First-principles data

compound, system, functional, remark, adsorbate net charge from Bader charge analysis [e], adsorption-induced work function shift Δφ [eV], top harmonic vibrational frequency of the adsorbed species [cm⁻¹]
Ir(Me-amd)(CO)2 adsorbed on Ir(111) precovered with 15.5 Zn per nm², "1.61 nm² cell, Me-amd: N,N'-dimethylacetamidinate", rev-vdW-DF2, -, -0.37, -0.67, 3030
HCO adsorbed on Rh(111) precovered with 1.9 acac per nm², "1.57 nm² cell, acac: acetylacetonate", rev-vdW-DF2, -, -0.27, -0.02, 2814
O2(ad) on a Ru(10-15) slab preloaded with 1.8 C5H4Et groups per nm², surface cell area 1.69 nm², rev-vdW-DF2, an adsorbed state may be short-lived; it may split as it lands, -0.91, 0.27, 861